| compound | system | functional | remark | result |
|---|---|---|---|---|
| clean bixbyite In2O3(111) surface | surface In atom (bonded to 5 O, and to O of the adsorbate; 0.9 Å below the adsorbate-free surface's top heavy atom; one of 2 alike) beside reacted acetylacetone (enol) (split into C5H7O2 (on In) and H (on O)), at a coverage of 0.56/nm² | PBEsol ΔSCF on r²SCAN+rVV10 geometries | its calibration, in a metal, may not carry over; other products may be lower | core-level In 3d5/2 binding energy (from the vacuum level of the adsorbate-free surface, calibrated to one measured line) 449.44 eV |
| a-InGaZnO4 functionalized with OH at 6.9 groups/nm² | surface In atom (bonded to 5 O; 1.4 Å below the surface's top heavy atom) | PBEsol ΔSCF on r²SCAN+rVV10 geometries | its lab check passed, but had no case like this; one small patch, and a learned potential made the glass; the surface is metastable, as it has a lower form; its calibration, in a metal, may not carry over | core-level In 3d5/2 binding energy (from the vacuum level, calibrated to one measured line) 449.52 eV |
| α-cristobalite SiO2(101) with 4.9 single silanols per nm² | In atom (in C2H6InO3; bonded to 2 C, and to O of the surface) of the adsorbed product of the step O-InMe2* + O3 → O-InMe(CH2-OOOH)* (earlier: InMe3 binds at O-H and loses Me as CH4), coverage 0.61 per nm² | PBEsol ΔSCF on r²SCAN+rVV10 geometries | its lab check passed, but had no case like this; its calibration, in a metal, may not carry over; the product may have lower forms | core-level In 3d5/2 binding energy (from the vacuum level of the adsorbate-free surface, calibrated to one measured line) 450.70 eV |
| H:Si0.5Ge0.5(100)-(2×1) with both atoms of every dimer singly H-terminated | In atom (in CH3In; bonded to C, and to 2 Ge of the surface) of reacted InMe3 (split into CH3In (on Ge) and 2 × CH3 (on Si)), at a coverage of 0.82/nm² | r²SCAN ΔSCF on r²SCAN+rVV10 geometries | its lab check passed, but had no case like this; one random arrangement of the alloy; its calibration, in a metal, may not carry over; other products may be lower | core-level In 3d5/2 binding energy (from the vacuum level of the adsorbate-free surface, calibrated to one measured line) 449.35 eV |
| clean Ru(0001) | In atom (in C2H6In; bonded to 2 C, and to 3 Ru of the surface) of the adsorbed product of the step InMe3 → InMe2* + Me*, at a coverage of 0.99/nm² | r²SCAN ΔSCF on r²SCAN+rVV10 geometries | its lab check passed, but had no case like this; its calibration, in a metal, may not carry over; the product may have lower forms | core-level In 3d5/2 binding energy (from the Fermi level, calibrated to one measured line) 443.42 eV |
| bare Cu(111) | In atom (bonded to 3 C, and to 3 Cu of the surface) of intact adsorbed InMe3, coverage 1.14 per nm² | PBEsol ΔSCF on r²SCAN+rVV10 geometries | its lab check passed, but had no case like this; its calibration, in a metal, may not carry over; at best metastable, as a reacted form is lower | core-level In 3d5/2 binding energy (from the Fermi level, calibrated to one measured line) 443.07 eV |
| InP(100)-(2×2), ending in P dimers with one H each | surface In atom (bonded to 4 P; 1.6 Å below the surface's top heavy atom; one of 8 alike) | PBEsol ΔSCF on r²SCAN+rVV10 geometries | its lab check passed, but had no case like this; its calibration, in a metal, may not carry over | core-level In 3d5/2 binding energy (from the vacuum level, calibrated to one measured line) 448.93 eV |
| gaseous tris(dimethylamido)indium (In(NMe2)3) | In atom (bonded to 3 N), gas phase, single molecule | PBEsol ΔSCF on r²SCAN+rVV10 geometries | its lab check passed, but lacked some of these elements; its calibration, in a metal, may not carry over | core-level In 3d5/2 binding energy (from the vacuum level, calibrated to one measured line) 450.07 eV |
| (111) face of TiN with a full O adlayer, one-third H-capped, occupying the positions of the missing next N layer | In atom (bonded to 3 C, and to O of the surface) of intact adsorbed InMe3, at a coverage of 1.08/nm² | r²SCAN ΔSCF on r²SCAN+rVV10 geometries | its lab check passed, but had no case like this; an idealized termination; its calibration, in a metal, may not carry over; the hole is probably overscreened in this small cell | core-level In 3d5/2 binding energy (from the Fermi level, calibrated to one measured line) 444.41 eV |
| hydroxylated wurtzite ZnO(0001), with 5.6 bridging OH per nm² | In atom (in C2H6In; bonded to 2 C, and to 2 O of the surface) of reacted InMe3 (split into C2H6In (on O) and CH3 (on Zn)), coverage 0.92 per nm² | r²SCAN ΔSCF on r²SCAN+rVV10 geometries | its lab check passed, but had no case like this; the slab has an unscreened polarization field; the slab's own field lowers the top's lines by roughly 0.2 eV against the substrate's; its calibration, in a metal, may not carry over; other products may be lower | core-level In 3d5/2 binding energy (from the vacuum level of the adsorbate-free surface, calibrated to one measured line) 447.49 eV |
| a-HfO2 functionalized with OH at 6.7 groups/nm² | In atom (bonded to 3 C, and to O of the surface) of intact adsorbed InMe3, at a coverage of 0.84/nm² | r²SCAN ΔSCF on r²SCAN+rVV10 geometries | its lab check passed, but had no case like this; one small patch, and a learned potential made the glass; its calibration, in a metal, may not carry over | core-level In 3d5/2 binding energy (from the vacuum level of the adsorbate-free surface, calibrated to one measured line) 447.96 eV |
| clean Rh(111) | In atom (in CH3In; bonded to C, and to 3 Rh of the surface) of reacted InMe3 (split into CH3In (on Rh) and 2 × CH3 (on Rh)), at a coverage of 1.01/nm² | RPBE ΔSCF on r²SCAN+rVV10 geometries | its lab check passed, but had no case like this; its calibration, in a metal, may not carry over; other products may be lower | core-level In 3d5/2 binding energy (from the Fermi level, calibrated to one measured line) 443.72 eV |
| bare (110) face of RuAl | In atom (bonded to 3 C, and to Al and 2 Ru of the surface) of intact adsorbed InMe3, at a coverage of 1.00/nm² | RPBE ΔSCF on r²SCAN+rVV10 geometries | its lab check passed, but had no case like this; its calibration, in a metal, may not carry over; at best metastable, as a reacted form is lower | core-level In 3d5/2 binding energy (from the Fermi level, calibrated to one measured line) 443.64 eV |
| a-Al2O3 (7.2 F/nm²) | In atom (bonded to 3 C, and to F of the surface) of intact adsorbed InMe3, at a coverage of 0.90/nm² | HSE06 ΔSCF on r²SCAN+rVV10 geometries | its lab check passed, but had no case like this; one small patch, and a learned potential made the glass; the surface is metastable, as it has a lower form; its calibration, in a metal, may not carry over; at best metastable, as a reacted form is lower; a bond of the surface opens | core-level In 3d5/2 binding energy (from the vacuum level of the adsorbate-free surface, calibrated to one measured line) 452.14 eV |
| gaseous trimethylindium (InMe3) | In atom (bonded to 3 C), gas phase, single molecule | PBEsol ΔSCF on r²SCAN+rVV10 geometries | its lab check passed, but lacked some of these elements; its calibration, in a metal, may not carry over | core-level In 3d5/2 binding energy (from the vacuum level, calibrated to one measured line) 450.50 eV |
| clean W(110) | In atom (in CH3In; bonded to C, and to 4 W of the surface) of reacted InMe3 (split into CH3In (on W) and 2 × CH3 (on W)), at a coverage of 0.88/nm² | RPBE ΔSCF on r²SCAN+rVV10 geometries | its lab check passed, but had no case like this; its calibration, in a metal, may not carry over; other products may be lower | core-level In 3d5/2 binding energy (from the Fermi level, calibrated to one measured line) 443.51 eV |